DFT results

Cs3RbCl4 in Im-3m by DFT-PBE (remark: doubtful: it includes the strain energy of another functional's geometry) => formation energy referenced to the Pm$\bar{3}$m phases of RbCl and CsCl 5.929 meV per atom